r2SCAN run on Lu2In (P63/mmc) finished: ρλ along the worst axis = 21.5 ×10⁻¹⁶ Ω m², degree of transport spin polarisation = 11 %
r2SCAN run on ordered Ta2.5Nb0.5Mn2 (P4/mmm) finished: average Bader charge of Ta = 0.57 e, average Bader charge of Nb = 0.14 e, average Bader charge of Mn = -0.74 e